Computed values

Calculations on Lu2YPd3As3 (Amm2) with a learned potential, Reuss's bound at 300 K, on a structure that the potential relaxed and DFT didn't yield a Reuss bulk modulus at 300 K from a machine-learning interatomic potential of 116.8 GPa.
With PET-OMat, Reuss's bound at 300 K (on a structure that the potential relaxed and DFT didn't), we obtain for PrW4C4 (I4/m) a Reuss bulk modulus at 300 K from a machine-learning interatomic potential of 180 GPa.
With a learned potential, Reuss's bound at 300 K, on a structure that the potential relaxed and DFT didn't, we obtain for BaMg2Ge2O7 (Cmcm) a Reuss bulk modulus at 300 K from a machine-learning interatomic potential of 81.7 GPa.
Calculations on KTlPb (P4/nmm) with a learned potential, Reuss's bound at 300 K, on a structure that the potential relaxed and DFT didn't yield a Reuss bulk modulus at 300 K from a machine-learning interatomic potential of 18 GPa.